Simulation summary

[mBEEF] Ag2SeO3 (space group P21/c), Sb substituting for Se, 1 in 8 (remark: doubtful: it includes the strain energy of another functional's geometry): ΔE_sub = 0.09 eV
[SOGGA] Sr2Cu4AlGe3 (space group C222), Pd substituting for Cu (site 3 of 3), 1 in 12 (remark: doubtful: it includes the strain energy of another functional's geometry): ΔE_sub = -1.03 eV
[HSE06] YRuSi (space group P4/nmm, tetragonal), substitutional Ti impurity at the Ru site, site fraction 1/8: ΔE_sub = 1.73 eV
[revTPSS] Be2GeSiP4 (space group I-4, tetragonal), substitutional S impurity at the P site, site fraction 1/16 (remark: doubtful: it includes the strain energy of another functional's geometry): ΔE_sub = 0.32 eV
[vdW-DF-cx] cubic CaSiO3 perovskite, substitutional Lu impurity at the Ca site, site fraction 1/8 (remark: doubtful: it includes the strain energy of another functional's geometry): ΔE_sub = 2.46 eV
[PBEsol] LaAuGa2 (space group R-3m), Ge substituting for Ga, 1 in 16: ΔE_sub = -0.07 eV
[WC] cubic RbCdF3, substitutional In impurity at the Cd site, site fraction 1/7 (remark: doubtful: it includes the strain energy of another functional's geometry): ΔE_sub = 0.17 eV
[HSE06] MgRhZn (space group I4mm, tetragonal), substitutional Ag impurity at the Mg site, site fraction 1/9 (remark: doubtful: it includes the strain energy of another functional's geometry): ΔE_sub = 0.74 eV
[PET-MAD-S 1.6 (machine-learned potential)] BaSb3 (space group C2/m, monoclinic), substitutional Sn impurity at the Sb site (3-fold site), site fraction 1/24: ΔE_sub = 0.11 eV
[MACE-MPA-0 (machine-learned potential)] MgTiZn6 (space group P4/mmm), Cd substituting for Mg, 1 in 4: ΔE_sub = 0.53 eV
[PBEsol] HfZrSn2Se8 (space group P3m1, trigonal), substitutional S impurity at the Se site (site 7 of 8), site fraction 1/32 (remark: doubtful: it includes the strain energy of another functional's geometry): ΔE_sub = -0.39 eV
[HSE06] Ti6RuAlC4 (space group P-6m2, hexagonal), substitutional Sn impurity at the Al site, site fraction 1/4: ΔE_sub = -0.30 eV
[r2SCAN+SOC] Ta2Te3, substitutional I impurity at the Te site (site 1 of 3) in a sheet, site fraction 1/18 (remark: doubtful: it includes the strain energy of another functional's geometry): ΔE_sub = 0.46 eV
[r2SCAN+SOC] In7P2As4Sb (space group Cm, monoclinic), substitutional Ga impurity at the In site (site 7 of 7), site fraction 1/21 (remark: doubtful: it includes the strain energy of another functional's geometry): ΔE_sub = 0.01 eV
[r2SCAN+SOC] La3Pt9ZnB2 (space group P-3m1, trigonal), substitutional Cl impurity at the B site, site fraction 1/4 (remark: doubtful: it includes the strain energy of another functional's geometry): ΔE_sub = 0.82 eV
[PBEsol] BaCu2Si (space group R-3m), Ni substituting for Cu, 1 in 16: ΔE_sub = -0.40 eV
[LDA] CaZn (space group P6_3/mmc, hexagonal), substitutional Li impurity at the Zn site (site 2 of 2), site fraction 1/16 (remark: doubtful: it includes the strain energy of another functional's geometry): ΔE_sub = 0.61 eV
[r2SCAN] MgSiO3 post-perovskite, substitutional Cr impurity at the Mg site, site fraction 1/12: ΔE_sub = 3.24 eV
[HSE06] VPdTe4, substitutional Bi impurity at the vanadium site in a sheet, site fraction 1/6 (remark: doubtful: it includes the strain energy of another functional's geometry): ΔE_sub = 2.30 eV
[r2SCAN+SOC] Pt3Bi4Te2 (space group P31m, trigonal), substitutional I impurity at the Te site, site fraction 1/6 (remark: doubtful: it includes the strain energy of another functional's geometry): ΔE_sub = 0.41 eV
[r2SCAN] Mn8N (space group Fm-3m, cubic), substitutional O impurity at the N site, site fraction 1/4 (remark: doubtful: the cells may be in different spin or electronic states, so their differences needn't come from the stated change): ΔE_sub = 0.84 eV
[PBEsol] La5Si3O (space group Fmmm), Sb substituting for Si (9-fold site), 1 in 12: ΔE_sub = -0.69 eV
[r2SCAN+D3(BJ)] Ru2B3 (space group P6_3/mmc, hexagonal), substitutional Ge impurity at the Ru site, site fraction 1/16: ΔE_sub = 5.18 eV
[HSE06] Ca4PdN2 (space group Cmcm), La substituting for Ca (4-fold site), 1 in 16: ΔE_sub = -1.14 eV
[optB88-vdW] Ti3PtSi4 (space group Pm, monoclinic), substitutional W impurity at the Ti site (site 3 of 3), site fraction 1/12 (remark: doubtful: it includes the strain energy of another functional's geometry): ΔE_sub = 1.67 eV
[AM05] Na2PdO3 (space group C2/m, monoclinic), substitutional Li impurity at the Na site (site 2 of 3), site fraction 1/12 (remark: doubtful: it includes the strain energy of another functional's geometry): ΔE_sub = -0.94 eV
[AM05] RbKAg2Te2 (space group P-3m1, trigonal), substitutional Pb impurity at the Ag site, site fraction 1/8 (remark: doubtful: it includes the strain energy of another functional's geometry): ΔE_sub = 1.18 eV
[PBEsol] Bi2Se3O10 (space group C2/c), P substituting for O (site 4 of 5), 1 in 20: ΔE_sub = 4.15 eV
[PBEsol] pyrite-type PbO2 (space group Pa-3, cubic), substitutional Co impurity at the Pb site, site fraction 1/8 (remark: doubtful): ΔE_sub = 1.37 eV
[r2SCAN] Zn3S2Se (space group P-4m2, tetragonal), substitutional N impurity at the S site (site 2 of 2), site fraction 1/16: ΔE_sub = 3.53 eV
[r2SCAN+SOC] SrPt2Si (space group P3_212, trigonal), substitutional La impurity at the Sr site, site fraction 1/9 (remark: doubtful: it includes the strain energy of another functional's geometry): ΔE_sub = -0.67 eV
[HSE06] Ti3Pt (space group Pm-3n, cubic), substitutional Nb impurity at the Ti site, site fraction 1/24: ΔE_sub = -0.04 eV